{"formula": "Ba2CuNiGe6", "sg": "Amm2", "xc": "HSE06", "calculated Eg [eV]": 0.0}